Calculated properties

| Crystal | Space group | Case | Functional | Remark | Result |
|---|---|---|---|---|---|
| tetragonal BaO2 | - | biaxially strained by +1.6% in the (100) plane, cell otherwise fixed | PBEsol | - | strain energy Es 3.731 meV per atom; half-trace of the in-plane stress tensor (compression negative) 2.648 GPa |
| monoclinic Mg-Tl-Ga compound Mg10TlGa | C2 | (001) biaxial strain, ε = -3% | LAK | doubtful | strain energy Es 9.085 meV per atom |